Computed values

At the r²SCAN level, a Zn atom (bonded to 3 O; to 4 O without the defect; 1.92 Å from the defect) at an O vacancy (charge 0; the missing O was bonded to 1 In, 1 Ga and 2 Zn; nearest metals Zn at 1.8 Å, In at 1.9 Å, Zn at 1.9 Å, Ga at 2.5 Å and Zn at 3.4 Å) in amorphous In-Ga-Zn-O (In:Ga:Zn = 1:1:2) (remark: such values missed their lab check; a learned potential made the glass) shows a C_Q(⁶⁷Zn) of -18.6 MHz and an EFG tensor asymmetry of 0.37.